First-principles data

- Mn<sub>5</sub>NiSi<sub>6</sub> (P2<sub>1</sub>): r2SCAN bulk modulus 186 GPa
- LiMgTiSbO6 (R3): r2SCAN+U bulk modulus 129 GPa
- CrAs (P4/nmm): r2SCAN bulk modulus 90 GPa
- orthorhombic PdGe: r2SCAN bulk modulus 137 GPa